Computed values

[scalar-relativistic LDA] neutral Fe atom interacting with a neutral Os atom in vacuum, lowest state found, referenced to the free atoms (remark: not checked against measurements; lacks spin-orbit coupling, which matters here): interaction energy (1 Å apart) = 128.0 eV, interaction energy (1.1 Å apart) = 73.14 eV, interaction energy (1.2 Å apart) = 40.15 eV, interaction energy (1.3 Å apart) = 20.60 eV, interaction energy (1.4 Å apart) = 9.191 eV, interaction energy (1.5 Å apart) = 2.664 eV
[scalar-relativistic MP2] neutral P atom interacting with a neutral Sb atom in vacuum, lowest state found, referenced to the free atoms (remark: not checked against measurements): interaction energy (2.2 Å apart) = -3.532 eV
[scalar-relativistic Hartree-Fock] neutral C atom interacting with a neutral I atom in vacuum, lowest state found, referenced to the free atoms (remark: not checked against measurements): interaction energy (0.5 Å apart) = 701.1 eV, interaction energy (0.6 Å apart) = 405.6 eV, interaction energy (0.7 Å apart) = 246.7 eV, interaction energy (0.8 Å apart) = 157.5 eV, interaction energy (0.9 Å apart) = 103.7 eV, interaction energy (1 Å apart) = 68.64 eV
[scalar-relativistic r2SCAN] an isolated pair of neutral Cd and Sn atoms, lowest electronic state found, relative to the separate atoms (remark: not checked against measurements): interaction energy (1.4 Å apart) = 48.68 eV, interaction energy (1.5 Å apart) = 31.60 eV, interaction energy (1.6 Å apart) = 20.52 eV, interaction energy (1.8 Å apart) = 8.453 eV, interaction energy (2 Å apart) = 3.090 eV, interaction energy (2.2 Å apart) = 0.686 eV
[scalar-relativistic r2SCAN] neutral Tc atom interacting with a neutral Ba atom in vacuum, lowest state found, referenced to the free atoms (remark: not checked against measurements; r2SCAN's free Tc atom has a configuration that isn't the lowest in CCSD(T)): interaction energy (1.1 Å apart) = 169.3 eV, interaction energy (1.2 Å apart) = 108.3 eV, interaction energy (1.3 Å apart) = 69.09 eV, interaction energy (1.4 Å apart) = 43.13 eV, interaction energy (1.5 Å apart) = 26.23 eV, interaction energy (1.6 Å apart) = 15.32 eV
[scalar-relativistic CCSD(T)] an isolated pair of neutral Ag and Tl atoms, lowest electronic state found, relative to the separate atoms (remark: not checked against measurements): interaction energy (0.9 Å apart) = 504.2 eV, interaction energy (1.1 Å apart) = 209.7 eV
[scalar-relativistic MP2] neutral Mo atom interacting with a neutral Ta atom in vacuum, lowest state found, referenced to the free atoms (remark: not checked against measurements; lacks spin-orbit coupling, which matters here; less sure, as one determinant describes the pair poorly): interaction energy (2 Å apart) = -2.952 eV
[scalar-relativistic CCSD(T)] an isolated pair of neutral Sb and W atoms, lowest electronic state found, relative to the separate atoms (remark: not checked against measurements; lacks spin-orbit coupling, which matters here): interaction energy (1.8 Å apart) = 7.712 eV, interaction energy (2 Å apart) = 0.864 eV, interaction energy (2.2 Å apart) = -1.837 eV, interaction energy (2.4 Å apart) = -2.577 eV
[scalar-relativistic PBE0] neutral Li atom interacting with a neutral Pt atom in vacuum, lowest state found, referenced to the free atoms (remark: not checked against measurements; lacks spin-orbit coupling, which matters here): interaction energy (1.3 Å apart) = 5.598 eV, interaction energy (1.4 Å apart) = 3.015 eV, interaction energy (1.5 Å apart) = 1.320 eV, interaction energy (1.6 Å apart) = 0.152 eV, interaction energy (1.8 Å apart) = -1.614 eV
[scalar-relativistic MP2] an isolated pair of neutral N and Al atoms, lowest electronic state found, relative to the separate atoms (remark: not checked against measurements): interaction energy (0.7 Å apart) = 88.93 eV, interaction energy (0.8 Å apart) = 57.38 eV, interaction energy (0.9 Å apart) = 37.40 eV, interaction energy (1 Å apart) = 23.41 eV, interaction energy (1.1 Å apart) = 13.54 eV, interaction energy (1.2 Å apart) = 6.781 eV
[scalar-relativistic CCSD(T)] neutral Fe atom interacting with a neutral Tl atom in vacuum, lowest state found, referenced to the free atoms (remark: not checked against measurements; less sure, as one determinant describes the pair poorly): interaction energy (0.9 Å apart) = 286.5 eV
[scalar-relativistic r2SCAN] neutral Cu atom interacting with a neutral Sn atom in vacuum, lowest state found, referenced to the free atoms (remark: not checked against measurements): interaction energy (0.7 Å apart) = 667.0 eV, interaction energy (0.8 Å apart) = 408.9 eV, interaction energy (0.9 Å apart) = 257.2 eV, interaction energy (1 Å apart) = 161.6 eV, interaction energy (1.1 Å apart) = 99.80 eV, interaction energy (1.2 Å apart) = 61.68 eV